{"formula": "intermediate formed during Ti–O scission of the TiO2 model cluster Ti(OH)2F-OTi(OH)3 by aqueous HF", "case": "3 further explicit waters, etchant at 1 mol/L, a path on which the metal first binds the new group; at this point: with the bond whole and a new group other than water on the metal", "xc": "ωB97M-V/SMD//B3LYP-D4", "WBI(Ti–O_leaving)": 1.25, "intrinsic atomic orbital (IAO) charge on the Ti center [e]": 1.52, "IAO atomic charge on the departing O atom [e]": -0.71}